First-principles data

Formula	Symmetry	Case	Functional	DOS near EF (about ±0.2 eV) [states/eV per atom]
Al₇Ag₄	C2/m, no. 12	(001) facet, 6.6-Å-thick slab	BEEF-vdW	0.315